* PtSn [No. 221]: DFT-r2SCAN electronic density of states near the Fermi level (within about 0.2 eV) 0.503 states/eV per atom, average band velocity magnitude at EF 7.510 10⁵ m/s, elastic modulus C11 146.2 GPa, elastic modulus C12 135.5 GPa, elastic modulus C44 -8.20 GPa
* 1T-niobium diselenide: DFT-PBE electronic density of states near the Fermi level (within about 0.2 eV) 0.639 states/eV per atom, average band velocity magnitude at EF 4.338 10⁵ m/s
* ZnSnAsSb [No. 160], +2% uniaxial strain along [1-100], other dimensions held: r2SCAN+SOC (remark: doubtful) electronic density of states near the Fermi level (within about 0.2 eV) 0.024 states/eV per atom
* TiWAl6 [No. 123], -1.6% biaxial strain in the (001) plane: WC electronic density of states near the Fermi level (within about 0.2 eV) 0.324 states/eV per atom